Simulation summary

[HSEsol] PbMg₃Zn₁₂Te₁₆ [I4̄m2, no. 119]: V/N = 29.8 A^3/atom
[r2SCAN+rVV10] CdIn₂Se₄ [I4̄2m, no. 121]: magnetic moment per atom = 0.00 Bohr magnetons per atom
[DFT (r2SCAN)] K₂MnO₄ [Pnma, no. 62], (102) surface: surface energy σ = 0.30 J/m2
[r2SCAN+U] Na₂BaMnV₂O₈ [P3̄, no. 147], (101̄2) surface: surface energy σ = 0.64 J/m2
[G0W0 from r2SCAN] Sr3Ga4O9 [P-1]: calculated fundamental band gap from G₀W₀ = 5.56 eV
[r2SCAN+rVV10] Sc₂CuSe [P4/nmm, no. 129]: D_calc = 5.00 g/cm^3, signed distance to the hull of all other phases (positive above) = 150 meV atom⁻¹, E_coh = 4.73 eV/atom, density of states at the Fermi level = 0.69 per eV per atom
[RPBE] MnRu₄Ga₃ [Im3̄m, no. 229], (110) surface: non-dissociative N₂ adsorption energy with the RPBE functional = -0.54 eV
[DFT-PBEsol] V₅GeSi₂ [I4/mcm, no. 140]: formation enthalpy = -0.54 eV/atom
[r2SCAN+rVV10] Ga₂BiP [I4̄2d, no. 122]: D_calc = 6.30 g/cm^3, signed distance to the hull of all other phases (positive above) = 57 meV atom⁻¹, E_coh = 3.24 eV/atom
[DFT (r2SCAN)] HfNiAl [P6̄2m, no. 189], (112̄1) surface, non-spin-polarized: surface energy σ = 2.09 J/m2
[DFT (r2SCAN)] Ti₆NiC₄ [Cmcm, no. 63]: formation enthalpy = -0.85 eV/atom
[DFT (r2SCAN)] TlZnAsO₄ [P2₁, no. 4]: D_calc = 6.02 g/cm^3, signed distance to the hull of all other phases (positive above) = -31 meV atom⁻¹, E_coh = 3.97 eV/atom
[DFT (r2SCAN)] MnZn₈ [C2/m, no. 12]: formation enthalpy = 0.08 eV/atom
[optB86b-vdW] HfTe₃ [P2₁/m, no. 11]: formation enthalpy = -0.63 eV/atom
[r2SCAN+rVV10] K₄SCl₂ [I4₁/amd, no. 141]: magnetic moment per atom = 0.00 Bohr magnetons per atom
[r2SCAN+rVV10] HfZr2Ge2 [P4/mbm], (310) surface: vacuum work function = 3.90 eV
[r2SCAN+rVV10] In₂BiSb [P4̄m2, no. 115]: magnetic moment per atom = 0.00 Bohr magnetons per atom
[DFT (r2SCAN)] Tm₂Mo₂C₃ [C2/m, no. 12]: V/N = 14.3 A^3/atom
[DFT (r2SCAN)] Fe₈Ga₇BTe₈O₄₈ [P3, no. 143], (101̄0) surface: surface energy σ = 1.00 J/m2
[an estimate of Ce³⁺'s light (r2SCAN+U ΔSCF and a learned potential's force constants)] GdBrF₂ [R3̄m, no. 166]: predicted Stokes shift ΔS of the Ce³⁺ activator = 0.52 eV, est. emission FWHM per band (Ce³⁺ doublet, 300 K) = 281 meV
[DFT (r2SCAN)] TmAuGa₂ [Cmcm, no. 63] (remark: 4f levels left out): calculated energy gap = 0.00 eV
[DFT (r2SCAN)] Sc3FeGe3 [C2/m]: V/N = 17.9 A^3/atom
[DFT (r2SCAN)] Hf₅Si₃N [P6₃/mcm, no. 193]: magnetic moment per atom = 0.00 Bohr magnetons per atom
[r2SCANh] Cu₂HfGa [Fm3̄m, no. 225]: V/N = 14.5 A^3/atom
[DFT (r2SCAN)] K₂Ca₄USi₄O₁₆ [P1̄, no. 2]: modulus of rigidity = 39 GPa, elastic modulus = 99 GPa
[DFT (r2SCAN)] La2Pd5Au12 [R-3m]: magnetic moment per atom = 0.00 Bohr magnetons per atom
[DFT (r2SCAN)] LaRuSi₂ [P2₁/m, no. 11], neutral point defect V_La: change in total cell magnetization due to one vacancy = 0.00 μB
[DFT (r2SCAN)] Rh₃Zn₂Sb [P3̄m1, no. 164], (0001) surface: surface energy σ = 1.26 J/m2
[PBE0] Ba₈Sr₂₃MnO₃₂ [Pmmm, no. 47]: D_calc = 5.28 g/cm^3, signed distance to the hull of all other phases (positive above) = 63 meV atom⁻¹
[r2SCAN+rVV10, against HSE06's band edges] ordered Mg₀.₂Cd₀.₈Te [P3m1, no. 156], point defect In_Cd: donor CTL below the CB minimum = 0.18 eV, acceptor transition level relative to the valence band maximum = 1.58 eV, energy separation between the deepest defect level and the nearest band edge = 0.18 eV
[DFT (r2SCAN)] Cu6FeTiSe8 [P-42m], (113) surface: surface energy σ = 0.51 J/m2
[r2SCANh] Li₁₆Ta₁₅PO₄₈ [Cm, no. 8]: magnetic moment per atom = 0.00 Bohr magnetons per atom